PBEsol run on BiNa2Fr, thin (010)-oriented layer, slab thickness of about 8 Å, surface indexed in the ordered cell finished: ionisation energy = 2.79 eV
r2SCAN+rVV10 run on AcCN2F (No. 11), neutral carbon self-interstitial (C_i), cell size N_atoms = 40 finished: net spin magnetization integrated over the cell = 2 μ_B, max. atomic spin moment ms = 0.290 μ_B